formula & symmetry & case & theory & remark & result \\
\hline
cubic diamond (C) & - & complex of oxygen on a lattice site and tin on a lattice site, charge -1, spin 1/2, about C1 symmetry, nucleus: C with 1 O at 1.30 Å and 3 C at 1.50 to 1.55 Å, 3.06 Å from the atom with the most spin & r2SCAN on HSE06 geometries & in a test radical the isotropic part was over 25% off the all-electron value & isotropic HFCC for ¹³C 32.4 MHz; ¹³C anisotropic hyperfine parameter b (A∥ = a + 2b) 5.56 MHz \\
4H-SiC & No. 186 & complex of a substitutional boron impurity at the carbon site and a substitutional scandium impurity at the silicon site, 4H polytype, charge -1, spin 1/2, on the hexagonal site of C and the quasi-cubic site of Si, about Cs symmetry, nucleus: C with 4 Si at 1.87 to 1.89 Å, 2.97 Å from the atom with the most spin, mean of 2 alike & PBEsol on HSE06 geometries & - & isotropic HFCC for ¹³C 6.39 MHz; ¹³C anisotropic hyperfine parameter b (A∥ = a + 2b) 1.87 MHz; atomic spin population (Voronoi partitioning) 0.016 electrons \\